First-principles data

## 4H-silicon carbide in P6<sub>3</sub>mc, no. 186, Si-site Ca (CaSi), 4H, site Si_k, q = +1, 2S = 3
r2SCAN + T-matrix results
remark: not checked against measurements; the defect's scattering is probably a little low; a charged defect's resonance can depend on the cell's size; leaves out scattering by the defect's spin or reorientation
lowest resonant phonon-scattering frequency (sharp or broad, from the scattering phase shifts): 4.0 THz